Formula & Space group & System & Method & Remark & Result \\
\hline
Fe-Co-Ni compound FeCo4Ni3 & Pmm2, #25 & - & BLYP & - & magnetization M 1.35 μ_B/atom \\
Rh5AgP & P4/mmm & - & PET-OMat-S (machine-learned potential) & - & lowest optical phonon frequency at Γ (imaginary shown as negative) 94.43 cm⁻¹ \\
Co-Ag-Cu compound Co9AgCu2 & P-1, #2 & biaxial ε∥ = -1%, (001) plane & GGA-PBEsol & - & lattice constant a 4.297 Å; b-axis lattice constant 6.575 Å; unit-cell parameter c 9.781 Å; calculated density 9.621 g cm⁻³; average nearest-neighbour interatomic distance 2.424 Å; minimum distance from Ag to its nearest neighbors 2.523 Å \\
Cd3Mg3SSe5 & P3m1, #156 & - & WC & doubtful: it includes the strain energy of another functional's geometry & enthalpy of formation -0.91 eV/atom \\
tantalum molybdenum silicide TaMoSi2 & R-3m, #166 & - & rVV10 & doubtful: it includes the strain energy of another functional's geometry & enthalpy of formation 0.21 eV/atom \\
Hf4NiAs & P4/mcc & - & DFT-LDA & - & N(E) within ~0.4 eV of EF 0.883 states/eV per atom \\
CoGa2SSe3 & P1 & - & HSE06 hybrid DFT & not the ground state & calculated bandgap 2.55 eV \\
Cs2MgCdAg2S4 & C222, #21 & - & r2SCAN meta-GGA & - & V/N 28.2 Å^3/atom \\
Ni-Cu compound NiCu & Pm-3m, #221 & - & GGA-PBEsol & - & N(E) within ~0.2 eV of EF 1.587 states/eV per atom; mean Fermi velocity ⟨vF⟩ 1.842 10⁵ m/s; spin polarisation in the vicinity of the Fermi level -44.78 %; maximum atom-resolved spin moment 0.184 μB \\
iron potassium selenide Fe2KSe2 & I4/mmm, #139 & - & GGA-PBEsol & - & N(E) within ~0.2 eV of EF 0.486 states/eV per atom; spin polarisation in the vicinity of the Fermi level 33.47 %; maximum atom-resolved spin moment 2.716 μB; MAE (positive for easy axis) 0.108 meV atom⁻¹; magnetocrystalline anisotropy energy density (positive for an easy axis) 0.868 MJ/m³; atomic orbital magnetic moment (most magnetic element) 0.083 μB \\
MoFeIr2 & Pmmm & on the lattice of CrFeIr2 & SevenNet-0 (machine-learned potential) & - & incompressibility 352 GPa \\
Pb7SiC4 & P3m1, #156 & - & HSE06 hybrid DFT & - & N(E) within ~0.4 eV of EF 0.254 states/eV per atom \\
B5P2BiSb2 & R3m & - & r2SCAN meta-GGA & - & calculated density 5.907 g cm⁻³; average nearest-neighbour interatomic distance 2.104 Å; lattice constant a 3.561 Å; unit-cell parameter c 43.67 Å; average distance from the Bi site to its 4 nearest neighbors 2.279 Å \\
C3H3BrN2O3 & P21/m, #11 & biaxial ε∥ = -0.5%, (001) plane & rVV10 & doubtful & hole eff. mass (directional harmonic avg.) 2.853 m0 \\
GaSbO4 & C2/m & - & OFR2 & doubtful: it includes the strain energy of another functional's geometry & enthalpy of formation -1.55 eV/atom \\
Ti6O & P-31c & -2% biaxial strain in the (0001) plane & r²SCAN-L & - & N(E) within ~0.4 eV of EF 0.798 states/eV per atom \\